We ran a fit to the RPA's screening (on r2SCAN's bands) on Rb6HgS4 (P63mc) and found that its inverse range of the screening is 1.16 Å⁻¹.